Simulation summary

According to r2SCAN meta-GGA, interstitial Ru in monoclinic HfO2 (P21/c) (net spin 1 μB at charge +3 and 2 μB at charge +2) (remark: a lower electronic state was found; the spin is unsure; from an extrapolated curve; such barriers missed their lab check, and real ones can be far lower) has a height of the crossing point above the initial-state minimum in the configuration coordinate diagram, electron capture at q = +3 of 0.33 eV.